Formula  System  Theory  Remark  Nuclear quadrupole coupling constant C_Q of ¹⁷O [MHz]  Asymmetry parameter of the nuclear quadrupole interaction
a-InGaZnO₄ (low density, 4.75 g/cc)  O atom (bonded to 1 In, 1 Ga and 1 Zn; 3.92 Å from the defect) at interstitial H (charge +1; as a hydroxyl; nearest metals Zn at 2.5 Å, In at 2.6 Å, Zn at 2.6 Å, In at 2.8 Å and In at 3.0 Å)  DFT-r2SCAN  such values missed their lab check; a learned potential made the glass  3.76  0.86